* BiOSe [I4/mmm]: r²SCAN average QTAIM charge of Bi 1.75 e, average QTAIM charge of O -1.23 e, average QTAIM charge of Se -0.52 e
* C12H13NO6 [P-1]: r²SCAN+rVV10 average QTAIM charge of C 0.47 e, average QTAIM charge of H 0.24 e, average QTAIM charge of O -1.23 e, average QTAIM charge of N -1.36 e
* Mn4Nd8Ba5O21 [I4/m]: r²SCAN+U average QTAIM charge of Ba 1.53 e, average QTAIM charge of Nd 2.12 e, average QTAIM charge of Mn 1.41 e, average QTAIM charge of O -1.44 e
* WCs2F6 [P-3m1]: r²SCAN+U average QTAIM charge of Cs 0.94 e, average QTAIM charge of W 2.72 e, average QTAIM charge of F -0.77 e